DFT results

[r²SCAN] MoW₁₉Si₄ [P4/mmm]: net spin moment = 0.00 μB per atom
[r²SCAN] AuCa₄Sb₃ [P2₁/c]: net spin moment = 0.00 μB per atom
[r²SCAN] Pt₂CsGe₂ [Fmmm]: net spin moment = 0.00 μB per atom
[r2SCAN+rVV10] AlTiAs₂ [Cmc2₁]: net spin moment = 0.00 μB per atom
[r²SCAN] Mn₃Ta₂Ge [P6₃/mmc]: net spin moment = 0.00 μB per atom
[r2SCAN+D4] Zn3Ge2Sb4 [P-43m]: net spin moment = 0.00 μB per atom
[r²SCAN] HfRhAg₃O₅ [P1̄]: net spin moment = 0.00 μB per atom
[r2SCAN+rVV10] AlRu₃Sb₄ [R3̄m]: net spin moment = 0.00 μB per atom
[r2SCAN+rVV10] PtSi₂As₄ [R3̄]: net spin moment = 0.00 μB per atom
[r²SCAN] NiNbLa₆ [P6₃/mmc]: net spin moment = 0.00 μB per atom
[r²SCAN] SnFe₃Sc₂ [P3̄m1]: net spin moment = 1.14 μB per atom
[r2SCAN+rVV10] IrO(AsO4) [P1]: net spin moment = 0.00 μB per atom
[r²SCAN] PdB [P-1]: net spin moment = 0.00 μB per atom
[r2SCAN+rVV10] Cu3AgPO2 [P1] (remark: the magnetic order is undecided): net spin moment = 0.00 μB per atom
[r²SCAN] AgNi₄Zr [F4̄3m] (remark: the magnetic order is undecided): net spin moment = 0.00 μB per atom
[r2SCAN+rVV10] Li2YbGeTe4 [I-42m] (remark: the magnetic order is undecided): net spin moment = 0.01 μB per atom
[r²SCAN] Ba3Sn3Bi4 [R3m]: net spin moment = 0.00 μB per atom
[r2SCAN+rVV10] C₁₆TeS₂ [P1̄]: net spin moment = 0.00 μB per atom
[r2SCAN+rVV10] SnAlZnSb₃ [P3m1]: net spin moment = 0.00 μB per atom
[r2SCAN+rVV10] Pb₅O₄ [Pbcm]: net spin moment = 0.00 μB per atom
[r²SCAN] GaLaCa₂S₅ [P2₁/m]: net spin moment = 0.00 μB per atom
[r2SCAN+rVV10] NaBiTc2O6 [Pmn21]: net spin moment = 0.00 μB per atom
[r²SCAN] PtNiSi₂ [P2₁/m]: net spin moment = 0.00 μB per atom
[r²SCAN] Sn₈Ir₆Fe₄Ta₇Ti [P4̄2₁m]: net spin moment = 0.00 μB per atom
[r²SCAN] VTlH [Pmm2]: net spin moment = 0.01 μB per atom
[r2SCAN+D4] TeSe2 [P-3m1]: net spin moment = 0.00 μB per atom
[r²SCAN] Ni4Pd5Au3 [P4/mmm] (remark: the magnetic order is undecided): net spin moment = 0.33 μB per atom
[r²SCAN] Gd₂La₆O₁₁ [P6₃mc]: net spin moment = 0.00 μB per atom
[r2SCAN+rVV10] Mn₅CP₂ [Pbam] (remark: the magnetic order is undecided): net spin moment = 0.00 μB per atom
[r²SCAN] KCu2Ni2S3 [P4mm] (remark: the magnetic order is undecided): net spin moment = 0.00 μB per atom
[r²SCAN] cubic pyrochlore silver metaantimonate: net spin moment = 0.00 μB per atom
[r²SCAN] HfGaAuO₃ [P1̄]: net spin moment = 0.00 μB per atom